First-principles data

With DFT (PBEsol), we obtain for the (111) surface of L12 PtNi3 [Pm-3m] (6.2 Å slab) a surface energy σ of 2.13 J/m2.
With hybrid DFT (HSE06), we obtain for lead at the gold position in tetragonal CuAuO2 [I4_122] (sublattice concentration 1/8) a DOS within ~0.4 eV of E_F of 0.234 states/eV per atom.
Calculations on monoclinic W2ReMo2S6Se4 [Cm] with r²SCAN+D3(BJ) yield an average volume per atom of 19.0 A^3/atom.
Calculations on a neutral Y vacancy in YMn2Ge2 [I4/mmm] (25-atom cell) with DFT (LDA) yield a DOS within ~0.4 eV of E_F of 0.900 states/eV per atom, a spin polarization near E_F of -17.87 %, a total spin moment m_s of the cell of 30.49 μB and a highest spin magnetic moment among all atomic sites of 3.350 μB.
Calculations on a neutral aluminum vacancy in monoclinic ScCu9Al2 [C2/m] (pure-element reservoirs, 36-atom supercell) with r²SCAN+D3(BJ)-ATM (remark: doubtful: it includes the strain energy of another functional's geometry) yield a formation enthalpy of 2.07 eV.
Calculations on a neutral copper interstitial in rhombohedral SrNi2TeO6 [R3] (40-site supercell) with DFT (PBEsol) yield a total spin moment m_s of the cell of 0.926 μB and a highest spin magnetic moment among all atomic sites of 1.278 μB.
With DFT (PBEsol), we obtain for antimony at the germanium position (4-fold site) in tetragonal Sr2ScIr4Ge3 [P-4m2] (sublattice concentration 1/12) a ΔE_sub of -0.27 eV.
With HSE06+D3, we obtain for monoclinic ordered Hf0.5Zr0.5S2 [C2/c] a calculated band gap of 1.88 eV.